Calculated properties

1. Pca2_1 Hf$_{0.5}$Zr$_{0.5}$O$_2$ (001) slab in vacuum (6 cation layers), polarization along the c axis, alternating Hf/Zr layers, per 26 Å² surface cell: 3 adsorbed H$_2$O per side, 1 H⁺ moved from the positive to the negative side: PBEsol on r²SCAN+rVV10 geometries (remark: not checked against measurements; some molecules are loosely bound and turn easily; sensitive to the arrangement of H) electron potential energy in vacuum outside the positive polar surface minus that outside the negative one 0.90 eV
2. Pca2_1 HfO$_2$ (101) slab in vacuum (8 cation layers), c as the polar axis, uptake of 4 H$_2$O per surface plus transfer of 1 H⁺ from the positive to the negative surface, cell area 36 Å²: r²SCAN on r²SCAN+rVV10 geometries (remark: not checked against measurements; some molecules are loosely bound and turn easily; sensitive to the arrangement of H) electron potential energy in vacuum outside the positive polar surface minus that outside the negative one 1.60 eV
3. Pca2_1 ZrO$_2$ (101) slab in vacuum (6 cation layers), c as the polar axis, uptake of 3 H$_2$O per surface plus transfer of 1 H⁺ from the positive to the negative surface, cell area 37 Å²: PBEsol on r²SCAN+rVV10 geometries (remark: not checked against measurements; sensitive to the arrangement of H) electron potential energy in vacuum outside the positive polar surface minus that outside the negative one 1.15 eV